First-principles data

| crystal | space group | functional | G-modulus [GPa] | modulus of elasticity in tension [GPa] |
|---|---|---|---|---|
| Al2MgN4Si | Pmn2_1 | DFT (r2SCAN) | 123 | 306 |
| RhGeTe | Pbca | DFT (r2SCAN) | 78 | 191 |
| O11Sr4Ti4 | Amm2 | DFT (r2SCAN) | 93 | 234 |
| Hf2CPo | P63/mmc | DFT (r2SCAN) | 87 | 215 |
| TaMo2 | I4/mmm | DFT (r2SCAN) | 116 | 301 |
| CaI6K4 | R-3c | r2SCAN+rVV10 | 7 | 19 |
| Ni4SiB | Pm | DFT (r2SCAN) | 83 | 222 |
| AuInTi6 | Pm-3 | DFT (r2SCAN) | 72 | 181 |